- TiWO5 in Pmn21, +0.75% biaxial strain in the (100) plane: PBE first-shell W bond distance (max.) 2.176 Å, ε⊥ (normal to the (100) plane) -0.422 %
- W2MoS5Se in Cm, under uniaxial strain of +1% in the [010] direction: PBE+D3(BJ) first-shell W bond distance (max.) 2.532 Å, mean transverse strain ε_trans -0.213 %
- WGeSi in Cmcm, under uniaxial strain of +1.6% in the [100] direction: LDA first-shell W bond distance (max.) 2.704 Å, mean transverse strain ε_trans -0.216 %
- Ta2W intermetallic in Fmmm, under uniaxial strain of +1.5% in the [100] direction: PBEsol first-shell W bond distance (max.) 2.818 Å, mean transverse strain ε_trans -0.517 %